Calculated properties

[HLE16] C6H14O5 (space group C2), at 3 GPa: electron band mass = 1.78 mₑ
[PET-OMat-S (machine-learned potential)] Ag2CdGeTe3S (space group Cm), Cm order with 50% unlike pairs: bulk elastic modulus = 39 GPa
[DFT-PBEsol] Li2HgGeS3Se (space group P1), P1 order with 50% unlike pairs: energy relative to the Cm ordering = 7.032 meV atom⁻¹
[DFT-PBEsol] RbKNaSb (space group P63mc): volume per atom = 38.6 A^3/atom